Calculated properties

hybrid DFT (HSE06) predicts that SnB₂O₃H₂ (P31m, No. 157) has a calculated lowest direct band-gap energy E_dir of 5.140 eV and a hole conductivity effective mass (directional harmonic mean) of 0.502 m_0. DFT (LDA) gives Heusler ScPd₂Sn (Fm-3m, No. 225) ([001] axis strained uniaxially by +2%) a density of states N(E) averaged over approximately E_F ± 0.2 eV of 0.501 states/eV per atom and an average Fermi velocity of 4.824 10⁵ m/s.